Simulation summary

Compound & System & Functional & Remark & Result \\
\hline
hexagonal lanthanum sesquioxide & Zr$_\text{i}$, in the lowest form on its migration path & GGA-PBEsol & not checked against measurements & minimum eigenvalue of the elastic dipole tensor P(q = +4), electron chemical potential at the VBM (positive for a defect that expands the host) 15.8 eV; elastic dipole P$_{mid}$ (intermediate eigenvalue, positive for outward expansion of the crystal), charge +4, E$_{F}$ = VBM 18.3 eV; P$_{1}$ in the +4 charge state for E$_{F}$ = E$_{v}$ (elastic dipole principal values ordered P$_{1}$ ≥ P$_{2}$ ≥ P$_{3}$, positive for dilatation of the crystal) 34.0 eV \\
aluminium nitride & N$_\text{i}$–B$_\text{Al}$, in its lowest form at each charge & HSE & not checked against measurements & lowest principal value of the force dipole tensor at defect charge q = 0 (positive when it dilates the crystal) -6.7 eV; P$_{2}$ (q = 0), elastic dipole tensor eigenvalue with P$_{1}$ ≤ P$_{2}$ ≤ P$_{3}$ (positive for expansion) -5.5 eV; P$_{1}$ in the 0 charge state (elastic dipole principal values ordered P$_{1}$ ≥ P$_{2}$ ≥ P$_{3}$, positive for dilatation of the crystal) 13.2 eV \\